CHCH2OH_ads on cobalt (0001) by rev-vdW-DF2 -> O-H bond length within the adsorbate 0.98 Å
fcc Ir in Fm-3m, Cr migration by the vacancy mechanism, path: the lowest for long-range travel, on Ir's site, paired with a vacancy of Ir by DFT (PBEsol) (remark: a rival form or path lies close; this method missed its lab check) -> migration volume (positive if pressure raises the barrier) 3.0 Å³, slope of the migration barrier with tensile biaxial strain in the (111) plane (minimum over orientations) -165 meV/%, slope of the migration barrier with tensile biaxial strain in the (111) plane (maximum over orientations) -87 meV/%, slope of the migration barrier with tensile strain under uniaxial stress along [100] (minimum over orientations) -146 meV/%, slope of the migration barrier with tensile strain under uniaxial stress along [100] (maximum over orientations) 26 meV/%
Zr on W's site beside a vacancy of Se in free-standing monolayer 2H-WSe2 by r2SCAN+rVV10 -> most stable charge with Fermi level in mid gap -1 e
amorphous Si3N4 surface with 4.3 NH2 nm⁻² and 4.3 NH nm⁻², reaction N-H* + HfCl4 → N-HfCl3* + HCl, 1.16 nm² cell, gas at 10 Pa by transition-state theory on r2SCAN+rVV10 (remark: this method missed its lab check on sticking probabilities; its edge-sharing tetrahedra may be unusually reactive; one patch of a glass that a learned potential made; the slab has a lower form) -> Arrhenius activation energy of the reaction from the adsorbed state (250 °C) 0.66 eV, log10 of the prefactor of the reaction from the adsorbed state in s⁻¹ (250 °C) 12.0, log10 of the rate constant of the reaction from the adsorbed state in s⁻¹ (250 °C) 5.7, log10 of the reverse rate constant in s⁻¹ (250 °C) 12.5, log10 of the reaction probability per collision (250 °C) 0.0
gas-phase electron-impact dissociative ionization e + CCl2Br → CClBr⁺ + Cl + 2e by r2SCAN-D4//ωB97X-D3(BJ) (remark: not checked against measurements) -> thermochemical threshold energy at 0 K 11.82 eV
amorphous TiO2 with 4.1 OH/nm², reaction O-H* + HfCl4 → O-HfCl3* + HCl at a full inhibitor layer of acetylacetone (enol) (bound by Hacac + OH* → C5H7O2* + H2O; 2.0 per nm²), 1.46 nm² cell, gas at 10 Pa by transition-state theory on rev-vdW-DF2//r2SCAN+rVV10 (remark: not checked against measurements; one patch of a glass that a learned potential made; with estimated vibrations) -> Arrhenius activation energy of the reaction from the adsorbed state (250 °C) 0.72 eV, log10 of the rate constant of the reaction from the adsorbed state in s⁻¹ (250 °C) 6.2, log10 of the reverse rate constant in s⁻¹ (250 °C) 8.7, Arrhenius activation energy of desorption of the gaseous product (250 °C) 0.38 eV, log10 of the rate constant of desorption of the gaseous product in s⁻¹ (250 °C) 12.2, log10 of the reaction probability per collision (250 °C) 0.0
bare α-quartz SiO2(0001), closed by siloxane bridges, band of the antisymmetric Si-O stretch of O bonded to Hf and two Si (the higher in wavenumber of 2 such; one mode per cell) at the reacting site after the step HfCl4 → HfCl3* + Cl*, 1.4 nm² cell by r2SCAN+rVV10 (remark: such values missed their lab check in r2SCAN+rVV10; the product may have lower forms) -> harmonic wavenumber 1071 cm-1
PtSe2 monolayer supported on a polar α-In2Se3-like Ga2Se3 monolayer, 1×1 on 1×1 cells, the polar layer strained to fit, the polar layer's dipole away from PtSe2, which lies on its sixfold side by r2SCAN+rVV10 (remark: not checked against measurements) -> theoretical band gap 0.98 eV